Calculations on Zn replacing Al paired with C replacing Al in sapphire (Al2O3) (charge +3, spin 3/2, about C3 symmetry) with DD-PBE0 on HSE06 geometries (remark: a state with opposed spins is lower; the ground state is unsure) yield a net spin on all the Al atoms of -0.05 electrons, a net spin on all the C atoms of 0.00 electrons, a net spin on all the O atoms of 3.04 electrons and a net spin on all the Zn atoms of 0.00 electrons.